Formula; Space group; System; Functional; Remark; Highest optical phonon frequency at Γ [1/cm]
InSn3; I-42d; -; MACE-MPA-0 (machine-learned potential); without LO-TO splitting; 125
Cu3Bi; I4/mmm; -; DFT (PBEsol); without LO-TO splitting; 161
RbZn4As3; P4/mmm; -0.5% biaxial strain in the (001) plane; MACE-MPA-0 (machine-learned potential); without LO-TO splitting; 210
LuHfTi2N4; P2/m; -; PET-OMat-S (machine-learned potential); without LO-TO splitting; 596
Ag6O2ClBr; Cmmm; -; DFT (PBEsol); without LO-TO splitting; 409
CaNi2Pd2In6; Amm2; -; DFT (PBEsol); without LO-TO splitting; 195
Zn4P; Pm-3m; -; PET-OMAD-S (machine-learned potential); without LO-TO splitting; 391
Tl2GeClBr3; Immm; -; PET-OMAD-S (machine-learned potential); without LO-TO splitting; 130
AgCu4NiAl2; Pm; -; PET-OMat-S (machine-learned potential); without LO-TO splitting; 297
GdTiO3; P63/mmc; -; MACE-MPA-0 (machine-learned potential); without LO-TO splitting; 561
SbICl6; P-421m; -; SevenNet-l3i5+D3(BJ) (machine-learned potential); without LO-TO splitting; 398
Fe5Pt6Ni; Cmmm; -; PET-OMat-S (machine-learned potential); without LO-TO splitting; 250